Relaxed structures from a DFT study of Mn on In's site at the In core of the Lomer edge dislocation in InP (F-43m)

They can include metastable forms and reference structures, such as a clean host or a free molecule. Learned potentials proposed many of the starting structures, and made any amorphous part.

The defect in the dipole's cell (In279MnP280, charge +3, net moment 5 μB), relaxed in r2SCAN:
560
Lattice="20.6708 -20.9767 -2.0937 20.6722 20.9767 2.0832 0 0 16.707" pbc="T T T"
In 20.703 -18.758 -0.008
P 18.728 -17.209 -0.005
P 22.858 -17.249 -0.008
In 21.267 -12.773 -0.006
In 25.406 -12.809 -0.015
In 17.22 -12.662 -0.004
In 13.135 -12.465 -0.004
P 23.353 -11.267 -0.008
P 27.557 -11.347 -0.01
P 19.282 -11.201 -0.004
P 11.022 -11.111 -0.004
P 15.238 -11.116 -0.004
In 8.93 -6.967 -0.005
In 13.11 -6.969 -0.005
In 17.21 -6.846 -0.004
In 21.215 -6.748 -0.006
In 25.365 -6.738 -0.008
In 29.585 -6.649 -0.009
In 33.803 -6.647 -0.009
P 11.021 -5.599 -0.008
P 6.934 -5.452 -0.006
P 15.106 -5.452 -0.003
P 19.128 -5.229 -0.006
P 23.24 -5.226 -0.006
P 27.416 -5.174 -0.008
P 35.971 -5.172 -0.009
P 31.693 -5.058 -0.008
In 9.62 -1.07 -0.039
In 12.352 -1.087 -0.005
In 1.561 -0.754 -0.002
In 5.722 -0.804 0.007
In 16.341 -0.821 -0.007
In 20.491 -0.76 -0.005
In 24.694 -0.735 -0.006
In 38.697 -0.733 -0.01
In 28.972 -0.65 -0.008
In 34.418 -0.649 -0.009
P 9.109 -2.633 1.968
P 12.925 -2.635 1.984
In 8.501 2.018 2.008
In 13.497 2.063 2.049
P 20.221 -20.199 2.083
In 23.125 -15.777 2.08
In 19.007 -15.747 2.083
P 25.284 -14.311 2.081
P 21.11 -14.247 2.083
P 17.12 -14.087 2.085
In 19.304 -9.759 2.084
In 23.373 -9.766 2.08
In 27.553 -9.796 2.078
In 11.021 -9.721 2.086
In 15.236 -9.723 2.083
P 8.915 -8.355 2.083
P 13.13 -8.357 2.083
P 17.269 -8.255 2.087
P 25.453 -8.256 2.081
P 21.317 -8.223 2.082
P 29.621 -8.202 2.08
In 11.015 -4.236 2.091
In 7.012 -4.033 2.071
In 15.023 -4.034 2.074
In 18.918 -3.77 2.082
In 23.027 -3.743 2.082
In 27.267 -3.664 2.081
In 36.121 -3.662 2.079
In 31.694 -3.51 2.08
P 5.246 -2.271 2.079
P 16.79 -2.271 2.078
P 20.884 -2.218 2.081
P 25.048 -2.206 2.082
P 38.338 -2.204 2.078
P 29.365 -2.116 2.081
P 34.022 -2.115 2.079
In 4.212 2.203 2.069
In 17.828 2.21 2.073
In 22.013 2.219 2.081
In 26.104 2.248 2.082
In 37.284 2.248 2.078
In 29.918 2.754 2.08
In 33.47 2.754 2.08
P 11.015 3.234 2.068
P 6.467 3.617 2.083
P 15.568 3.62 2.086
P 19.855 3.729 2.082
P 23.987 3.768 2.082
P 27.81 4.068 2.081
P 35.577 4.068 2.08
P 31.694 4.468 2.08
In 8.947 8.017 2.072
In 13.101 8.034 2.082
In 17.316 8.183 2.084
In 21.452 8.208 2.083
In 25.499 8.317 2.081
In 29.582 8.513 2.08
P 11.02 9.615 2.084
P 15.164 9.64 2.086
P 19.369 9.717 2.084
P 23.436 9.778 2.082
P 27.48 9.862 2.08
In 25.504 14.133 2.081
In 17.354 14.244 2.084
In 21.503 14.234 2.083
P 19.477 15.755 2.083
P 23.587 15.75 2.081
In 20.702 -18.759 4.173
P 18.728 -17.209 4.172
P 22.859 -17.249 4.172
In 21.266 -12.773 4.171
In 25.402 -12.802 4.17
In 17.217 -12.66 4.173
In 13.136 -12.465 4.173
P 23.35 -11.264 4.171
P 27.554 -11.344 4.169
P 19.282 -11.202 4.172
P 11.022 -11.114 4.173
P 15.236 -11.113 4.173
In 8.916 -6.97 4.172
In 13.124 -6.97 4.17
In 17.201 -6.835 4.172
In 21.214 -6.749 4.171
In 25.365 -6.739 4.17
In 29.584 -6.649 4.169
In 33.802 -6.647 4.168
P 11.021 -5.615 4.165
P 6.941 -5.432 4.169
P 15.101 -5.431 4.171
P 19.129 -5.229 4.17
P 23.239 -5.226 4.171
P 27.415 -5.174 4.169
P 35.97 -5.173 4.168
P 31.693 -5.058 4.169
In 9.066 -1.514 4.159
In 12.961 -1.51 4.173
In 1.539 -0.768 4.175
In 5.625 -0.831 4.173
In 16.412 -0.825 4.171
In 20.505 -0.767 4.171
In 24.696 -0.736 4.17
In 38.692 -0.734 4.167
In 28.972 -0.65 4.169
In 34.417 -0.649 4.168
P 7.934 0.667 4.168
P 14.1 0.67 4.17
P 3.716 0.776 4.174
P 18.323 0.778 4.171
P 22.493 0.777 4.171
P 26.703 0.83 4.17
P 36.683 0.83 4.167
P 30.577 1.375 4.169
P 32.809 1.375 4.168
In 11.019 4.837 4.16
In 6.661 5.119 4.166
In 15.38 5.129 4.17
In 19.59 5.205 4.171
In 23.71 5.231 4.171
In 27.695 5.499 4.169
In 35.694 5.498 4.168
In 31.694 5.817 4.168
P 8.921 6.456 4.171
P 13.12 6.46 4.172
P 17.432 6.67 4.172
P 21.606 6.732 4.171
P 25.597 6.89 4.17
P 29.589 7.128 4.168
P 33.8 7.127 4.168
In 11.022 11.179 4.172
In 15.165 11.19 4.173
In 19.346 11.218 4.172
In 23.412 11.22 4.171
In 27.48 11.255 4.168
P 17.265 12.726 4.173
P 25.447 12.722 4.171
P 13.093 12.776 4.173
P 21.4 12.758 4.171
In 19.691 17.238 4.171
In 23.797 17.208 4.17
P 21.831 18.762 4.167
In 11.02 -4.248 6.245
P 20.224 -20.202 6.261
In 23.123 -15.774 6.262
In 19.006 -15.747 6.261
P 25.285 -14.313 6.259
P 21.108 -14.245 6.26
P 17.119 -14.087 6.261
In 19.303 -9.759 6.26
In 23.372 -9.765 6.26
In 27.553 -9.796 6.26
In 11.022 -9.72 6.26
In 15.235 -9.721 6.261
P 8.916 -8.353 6.262
P 13.129 -8.353 6.261
P 17.269 -8.254 6.258
P 25.453 -8.257 6.259
P 21.317 -8.222 6.26
P 29.621 -8.202 6.258
In 7.008 -4.043 6.27
In 15.03 -4.041 6.272
In 18.921 -3.773 6.26
In 23.028 -3.743 6.259
In 27.267 -3.664 6.258
In 36.121 -3.662 6.256
In 31.694 -3.51 6.257
P 9.11 -2.649 6.344
P 5.246 -2.277 6.268
P 16.793 -2.274 6.263
P 20.885 -2.218 6.262
P 25.048 -2.206 6.259
P 38.337 -2.204 6.255
P 29.365 -2.116 6.258
P 34.022 -2.115 6.256
In 8.526 2.052 6.291
In 13.507 2.059 6.289
In 4.211 2.203 6.274
In 17.829 2.209 6.27
In 22.013 2.219 6.26
In 26.104 2.248 6.259
In 37.284 2.248 6.256
In 29.917 2.754 6.257
In 33.47 2.754 6.257
P 11.02 3.241 6.268
P 6.47 3.62 6.259
P 15.569 3.622 6.257
P 19.855 3.729 6.261
P 23.987 3.768 6.259
P 27.81 4.069 6.257
P 35.577 4.069 6.256
P 31.694 4.468 6.257
In 8.946 8.025 6.262
In 13.097 8.03 6.261
In 17.313 8.181 6.261
In 21.451 8.206 6.259
In 25.499 8.318 6.258
In 29.58 8.512 6.257
P 11.021 9.617 6.262
P 15.16 9.637 6.261
P 19.367 9.715 6.261
P 23.434 9.777 6.258
P 27.48 9.864 6.258
In 25.513 14.142 6.256
In 17.354 14.244 6.261
In 21.502 14.232 6.26
P 23.586 15.749 6.258
P 19.477 15.754 6.26
P 12.929 -2.645 6.357
In 20.703 -18.758 8.349
P 18.728 -17.209 8.349
P 22.858 -17.249 8.349
In 17.219 -12.661 8.349
In 13.135 -12.464 8.35
P 23.353 -11.267 8.348
P 27.557 -11.347 8.349
P 19.282 -11.2 8.349
P 15.238 -11.115 8.348
In 21.215 -6.749 8.348
In 25.365 -6.739 8.347
In 29.585 -6.649 8.347
In 33.803 -6.647 8.345
P 19.129 -5.23 8.349
P 23.24 -5.226 8.348
P 27.416 -5.174 8.346
P 35.971 -5.172 8.345
P 31.693 -5.058 8.345
In 9.65 -1.12 8.346
In 20.493 -0.761 8.349
In 24.694 -0.736 8.347
In 38.694 -0.735 8.344
In 28.971 -0.65 8.346
In 34.417 -0.649 8.345
P 18.301 0.753 8.349
P 22.49 0.775 8.348
P 26.702 0.829 8.347
P 36.685 0.83 8.344
P 30.577 1.375 8.345
P 32.81 1.375 8.345
In 19.592 5.207 8.349
In 23.711 5.231 8.347
In 27.695 5.499 8.346
In 35.693 5.498 8.345
In 31.694 5.817 8.345
P 17.43 6.668 8.349
P 21.608 6.733 8.348
P 25.597 6.891 8.346
P 29.589 7.128 8.346
P 33.8 7.128 8.345
In 15.165 11.19 8.349
In 19.346 11.218 8.349
In 23.413 11.221 8.346
In 27.481 11.257 8.346
P 17.265 12.725 8.349
P 25.448 12.724 8.343
P 21.401 12.757 8.348
In 19.689 17.236 8.349
In 23.792 17.203 8.349
In 21.266 -12.773 8.35
In 25.405 -12.808 8.354
P 11.023 -11.109 8.35
In 8.932 -6.967 8.352
In 13.11 -6.968 8.351
In 17.211 -6.848 8.35
P 11.021 -5.596 8.354
P 6.936 -5.452 8.353
P 15.107 -5.453 8.353
In 12.376 -1.109 8.355
In 1.55 -0.761 8.354
In 5.683 -0.838 8.358
In 16.353 -0.832 8.35
P 7.897 0.64 8.358
P 14.137 0.646 8.354
P 3.739 0.752 8.355
In 11.018 4.847 8.366
In 6.661 5.113 8.36
In 15.38 5.123 8.353
P 8.918 6.458 8.354
P 13.122 6.461 8.352
In 11.022 11.179 8.353
P 13.093 12.776 8.35
P 21.829 18.76 8.35
P 20.224 -20.201 10.438
In 23.129 -15.777 10.443
In 19.008 -15.748 10.438
P 25.293 -14.321 10.439
P 21.112 -14.248 10.437
P 17.121 -14.088 10.438
In 19.304 -9.759 10.439
In 23.372 -9.765 10.436
In 27.553 -9.796 10.437
In 11.021 -9.721 10.441
In 15.237 -9.724 10.437
P 8.915 -8.355 10.44
P 13.13 -8.357 10.437
P 17.269 -8.255 10.442
P 25.453 -8.256 10.435
P 21.317 -8.222 10.437
P 29.621 -8.202 10.435
In 7.012 -4.032 10.431
In 15.029 -4.037 10.432
In 18.92 -3.771 10.437
In 23.028 -3.743 10.436
In 27.268 -3.664 10.435
In 36.122 -3.661 10.433
In 31.695 -3.51 10.434
P 9.114 -2.639 10.353
P 12.931 -2.64 10.354
P 16.793 -2.272 10.439
P 20.885 -2.217 10.435
P 25.049 -2.205 10.435
P 38.339 -2.204 10.432
P 29.365 -2.116 10.434
P 34.022 -2.115 10.433
In 13.496 2.063 10.419
In 4.212 2.204 10.441
In 17.828 2.21 10.429
In 22.013 2.219 10.435
In 26.104 2.248 10.435
In 37.284 2.248 10.432
In 29.918 2.754 10.434
In 33.47 2.754 10.433
P 11.013 3.232 10.445
P 15.567 3.62 10.444
P 19.855 3.729 10.436
P 23.987 3.768 10.436
P 27.81 4.068 10.434
P 35.577 4.068 10.433
P 31.694 4.468 10.434
In 13.101 8.034 10.442
In 17.316 8.183 10.437
In 21.453 8.208 10.437
In 25.499 8.318 10.434
In 29.582 8.513 10.434
P 11.02 9.615 10.441
P 15.164 9.64 10.438
P 19.369 9.717 10.437
P 23.436 9.779 10.435
P 27.48 9.863 10.434
In 25.505 14.131 10.435
In 17.354 14.243 10.438
In 21.501 14.232 10.437
P 23.586 15.748 10.439
P 19.477 15.754 10.438
In 11.02 -4.239 10.459
P 5.247 -2.269 10.45
In 8.497 2.016 10.465
P 6.466 3.619 10.451
In 8.947 8.017 10.454
In 20.709 -18.757 12.527
P 22.867 -17.258 12.526
P 18.731 -17.211 12.525
In 21.267 -12.774 12.525
In 25.403 -12.808 12.524
In 17.218 -12.661 12.526
In 13.137 -12.466 12.527
P 23.352 -11.266 12.524
P 27.556 -11.348 12.523
P 19.283 -11.202 12.526
P 11.023 -11.115 12.527
P 15.237 -11.115 12.526
In 8.914 -6.969 12.528
In 13.128 -6.974 12.526
In 17.202 -6.835 12.528
In 21.214 -6.748 12.525
In 25.364 -6.738 12.524
In 29.585 -6.649 12.523
In 33.804 -6.646 12.522
P 11.023 -5.622 12.527
P 6.939 -5.429 12.528
P 15.102 -5.432 12.53
P 19.129 -5.228 12.526
P 23.239 -5.225 12.525
P 27.416 -5.174 12.523
P 35.972 -5.172 12.521
P 31.694 -5.058 12.522
In 9.041 -1.464 12.524
In 12.959 -1.495 12.536
In 1.551 -0.761 12.532
In 5.659 -0.801 12.535
In 16.406 -0.817 12.528
In 20.504 -0.766 12.525
In 24.696 -0.736 12.524
In 28.972 -0.65 12.523
In 38.696 -0.733 12.521
In 34.418 -0.649 12.522
P 14.1 0.682 12.54
P 3.723 0.779 12.54
P 18.324 0.778 12.526
P 22.494 0.777 12.524
P 26.704 0.829 12.524
P 36.685 0.83 12.521
P 30.578 1.375 12.522
P 32.81 1.375 12.522
In 15.386 5.133 12.53
In 19.594 5.205 12.525
In 23.712 5.231 12.524
In 27.696 5.499 12.522
In 35.695 5.498 12.521
In 31.695 5.817 12.522
P 8.925 6.439 12.534
P 13.128 6.465 12.526
P 17.437 6.672 12.525
P 21.609 6.732 12.524
P 25.598 6.89 12.523
P 29.59 7.128 12.522
P 33.801 7.127 12.521
In 11.023 11.179 12.529
In 15.167 11.191 12.527
In 19.347 11.218 12.526
In 23.413 11.221 12.525
In 27.48 11.256 12.522
P 17.266 12.726 12.526
P 25.447 12.723 12.526
P 13.094 12.777 12.527
P 21.401 12.758 12.526
In 19.691 17.238 12.526
In 23.798 17.209 12.527
P 21.831 18.762 12.526
P 7.92 0.712 12.624
In 11.038 4.822 12.566
In 6.662 5.084 12.576
P 20.226 -20.203 14.613
In 23.127 -15.775 14.607
In 19.008 -15.748 14.613
P 25.295 -14.324 14.608
P 21.111 -14.247 14.613
P 17.12 -14.088 14.614
In 19.304 -9.759 14.613
In 23.372 -9.765 14.612
In 27.553 -9.796 14.609
In 11.021 -9.721 14.613
In 15.237 -9.724 14.615
P 8.915 -8.356 14.616
P 13.13 -8.358 14.615
P 17.269 -8.255 14.613
P 25.453 -8.256 14.612
P 21.317 -8.222 14.613
P 29.621 -8.202 14.611
In 11.017 -4.24 14.596
In 7.005 -4.027 14.625
In 15.025 -4.034 14.627
In 18.917 -3.769 14.614
In 23.027 -3.742 14.613
In 27.267 -3.663 14.611
In 36.123 -3.661 14.61
In 31.695 -3.51 14.61
P 5.249 -2.258 14.626
P 16.79 -2.27 14.617
P 20.884 -2.217 14.616
P 25.048 -2.206 14.612
P 38.339 -2.204 14.609
P 29.365 -2.116 14.611
P 34.023 -2.115 14.61
Mn 8.565 2.058 14.643
In 13.477 2.112 14.645
In 4.255 2.229 14.63
In 17.833 2.213 14.624
In 22.016 2.219 14.614
In 26.106 2.248 14.612
In 37.286 2.249 14.609
In 29.919 2.754 14.61
In 33.471 2.754 14.61
P 11.018 3.201 14.621
P 6.548 3.527 14.613
P 15.582 3.621 14.611
P 19.861 3.729 14.614
P 23.99 3.768 14.613
P 27.812 4.069 14.611
P 35.578 4.068 14.61
P 31.695 4.468 14.61
In 8.949 8.015 14.616
In 13.104 8.033 14.615
In 17.317 8.183 14.615
In 21.452 8.206 14.613
In 25.5 8.318 14.611
In 29.581 8.511 14.611
P 11.022 9.615 14.616
P 15.165 9.641 14.615
P 19.37 9.717 14.615
P 23.436 9.777 14.612
P 27.481 9.864 14.611
In 25.514 14.145 14.611
In 17.355 14.244 14.615
In 21.505 14.234 14.614
P 19.479 15.755 14.615
P 23.588 15.752 14.616
P 9.11 -2.644 14.691
P 12.926 -2.638 14.716
P 7.879 0.694 16.608
P 14.131 0.655 16.689
P 3.744 0.753 16.698
P 18.3 0.753 16.702
P 22.49 0.774 16.701
P 26.703 0.829 16.701
P 36.685 0.83 16.697
P 30.578 1.375 16.699
P 32.81 1.375 16.699
In 11.038 4.833 16.665
In 6.663 5.077 16.658
In 15.386 5.126 16.699
In 19.596 5.207 16.701
In 23.712 5.231 16.701
In 27.696 5.498 16.699
In 35.694 5.498 16.698
In 31.695 5.817 16.699
P 8.923 6.442 16.698
P 13.131 6.466 16.705
P 17.436 6.67 16.704
P 21.611 6.734 16.702
P 25.598 6.891 16.7
P 29.59 7.127 16.699
P 33.801 7.127 16.699
In 11.023 11.179 16.702
In 15.166 11.19 16.703
In 19.347 11.219 16.703
In 23.413 11.221 16.699
In 27.48 11.256 16.7
P 17.266 12.726 16.703
P 25.447 12.723 16.696
P 13.094 12.777 16.704
P 21.401 12.758 16.702
In 19.693 17.24 16.702
In 23.805 17.217 16.703
P 21.832 18.763 16.704
